1. Al [Fm-3m], randomly placed Br atoms on Al sites, 2.9 per 100 lattice sites: r²SCAN on PBEsol geometries (remark: many defects may have changed form on relaxing) approximate Al share of the projected DOS at the Fermi level 95 %, approximate Br share of the projected DOS at the Fermi level 5 %